Simulation summary

ferroelectric lithium niobate (space group R3c, #161), W in an interstitial position / r2SCAN (remark: the guest may have taken a host atom's site) / r_min(W–O), charge state q = +6: 1.84 Å / r_min(W–O), charge state q = +5: 1.85 Å / r_min(W–O), charge state q = +2: 1.94 Å